- Si clathrate VIII, under 0.5 GPa: DFT-PBE mean electron mass 0.67 electron masses [experimental value: Si (phase not stated) at ambient pressure: electron mass 0.19 m_e (light electrons (smaller of two masses))]